{"formula": "MoHfP2", "sg": "P-3m1", "case": "+3.6% uniaxial strain along [11-20], other dimensions held", "xc": "DFT (PBE)", "DOS near EF (about ±0.2 eV) [states/eV per atom]": 0.447, "strain energy [meV per atom]": 14.85, "uniaxial stress (tension positive) [GPa]": 8.112}
{"formula": "rock-salt HfC", "case": "under 10 GPa", "xc": "DFT (PBEsol)", "DOS near EF (about ±0.2 eV) [states/eV per atom]": 0.143, "unscreened plasma energy averaged over polarisation directions [eV]": 3.528, "direction-averaged ρλ [10⁻¹⁶ Ω m²]": 27.71}